First-principles data

crystal	space group	system	method	result
ScHf3Ti2	P-62m, #189	-	HSE	computed band gap 0.00 eV
SrScInO4	Cmc2_1, #36	-	HSE	computed band gap 4.80 eV
ordered Ga0.5Al0.5Sb	P2_1/m, #11	-	HSE	computed band gap 0.59 eV
BaPd2Sb	R-3m, #166	-	HSE	energy of formation -0.96 eV per atom
Pd4S	P-421c	-	DFT-LDA	computed band gap 0.00 eV
MgYAuGa	F-43m, #216	+1% uniaxial strain along [110]	GGA-PBEsol	lowest optical phonon at the zone centre (negative if imaginary) 84.72 cm⁻¹
Ti2AlAg	P4/mmm	-	RPA@r2SCAN	energy of formation -0.14 eV per atom
Cu2In	I4/mmm, #139	-	MACE-MPA-0 (machine-learned potential)	energy relative to the Fd-3m structure 58.47 meV/atom